Within PBE0-D3(BJ), the gas-phase reaction CuCp(PH3) → CuCp + PH3 (remark: this method missed its lab check) is found to have a ΔH_diss(298 K) of the bond of 179.7 kJ mol⁻¹ and a molar reaction entropy Δ_rS_m at 298 K and 1 bar of 150 J/(mol K). Within PBE0-D3(BJ), the gas-phase reaction Zn(acac)2(SMe2) → Zn(acac)2 + Me2S (acac: acetylacetonato) (remark: not checked against measurements) is found to have a ΔH_diss(298 K) of the bond of 24.2 kJ mol⁻¹ and a molar reaction entropy Δ_rS_m at 298 K and 1 bar of 142 J/(mol K). Within PBE0-D3(BJ), the gas-phase reaction B(CF3)Cl2 → B(CF3)Cl + Cl (remark: not checked against measurements) is found to have a ΔH_diss(298 K) of the bond of 503.8 kJ mol⁻¹ and a molar reaction entropy Δ_rS_m at 298 K and 1 bar of 142 J/(mol K). the gas-phase reaction AuMe3(NCMe) → AuMe3 + MeCN (NCMe: acetonitrile) was studied in ωB97M-V//PBE0-D3(BJ) (remark: this method missed its lab check), where its ΔH_diss(298 K) of the bond equals 82.4 kJ mol⁻¹, its reaction Gibbs free energy at 298 K and 1 bar equals 42 kJ mol⁻¹, its reaction Gibbs free energy at 500 K and 1 bar equals 13 kJ mol⁻¹ and its reaction Gibbs free energy at 700 K and 1 bar equals -16 kJ mol⁻¹. Within ωB97M-V//PBE0-D3(BJ), the gas-phase reaction Mg(OiPr)2 → Mg(OiPr) + OiPr (remark: not checked against measurements) is found to have a ΔH_diss(298 K) of the bond of 400.3 kJ mol⁻¹, a reaction Gibbs free energy at 298 K and 1 bar of 351 kJ mol⁻¹, a reaction Gibbs free energy at 500 K and 1 bar of 314 kJ mol⁻¹ and a reaction Gibbs free energy at 700 K and 1 bar of 278 kJ mol⁻¹. Within CCSD(T)//PBE0-D3(BJ), the gas-phase reaction Zr(nPr)(OMe)3 → Zr(OMe)3 + nPr (remark: not checked against measurements) is found to have a ΔH_diss(298 K) of the bond of 279.3 kJ mol⁻¹. Within r²SCAN-D4//PBE0-D3(BJ), the gas-phase reaction AlMe2(dmp) → AlMe2 + dmp (dmp: 3-dimethylaminopropyl) (remark: not checked against measurements) is found to have a ΔH_diss(298 K) of the bond of 401.2 kJ mol⁻¹. the gas-phase reaction WOF4 → WF4 + O was studied in CCSD(T)//PBE0-D3(BJ) (remark: not checked against measurements), where its ΔH_diss(298 K) of the bond equals 689.8 kJ mol⁻¹. Within PBE0-D3(BJ), the gas-phase reaction La(OMe)3 → La(OMe)2 + OMe (remark: not checked against measurements) is found to have a ΔH_diss(298 K) of the bond of 424.0 kJ mol⁻¹ and a molar reaction entropy Δ_rS_m at 298 K and 1 bar of 143 J/(mol K). Within r²SCAN-D4//PBE0-D3(BJ), the gas-phase reaction Ba(OAc)2 → Ba(OAc) + OAc (remark: not checked against measurements) is found to have a ΔH_diss(298 K) of the bond of 484.9 kJ mol⁻¹. Within r²SCAN-D4//PBE0-D3(BJ), the gas-phase reaction As(nPr)3 → As(nPr)2 + nPr is found to have a ΔH_diss(298 K) of the bond of 239.1 kJ mol⁻¹. Within r²SCAN-D4//PBE0-D3(BJ), the gas-phase reaction Y(NEt2)3 → Y(NEt2)2 + NEt2 (remark: not checked against measurements) is found to have a ΔH_diss(298 K) of the bond of 337.3 kJ mol⁻¹. Within PBE0-D3(BJ), the gas-phase reaction ScMe3 → ScMe2 + Me (remark: not checked against measurements) is found to have a ΔH_diss(298 K) of the bond of 272.9 kJ mol⁻¹ and a molar reaction entropy Δ_rS_m at 298 K and 1 bar of 123 J/(mol K). the gas-phase reaction Al(NCO)3 → Al(NCO)2 + NCO was studied in PBE0-D3(BJ) (remark: not checked against measurements), where its ΔH_diss(298 K) of the bond equals 500.8 kJ mol⁻¹ and its molar reaction entropy Δ_rS_m at 298 K and 1 bar equals 170 J/(mol K). the gas-phase reaction SrBr2 → SrBr + Br was studied in ωB97M(2)//PBE0-D3(BJ) (remark: not checked against measurements), where its ΔH_diss(298 K) of the bond equals 409.0 kJ mol⁻¹. Within r²SCAN-D4//PBE0-D3(BJ), the gas-phase reaction AuF → Au + F (remark: not checked against measurements) is found to have a ΔH_diss(298 K) of the bond of 307.7 kJ mol⁻¹.